| Compound | Symmetry | System | Theory | Result |
|---|---|---|---|---|
| In2BiSbTe6 | #8 | Cd dopant on an In site (site 2 of 2), 1 in every 6 substituted | PBE+D3(BJ) | substitution energy 0.2 eV |
| O1-NiO2 | P-3m1 | sheet, 1 layer | revPBE | electron affinity 6.7 eV |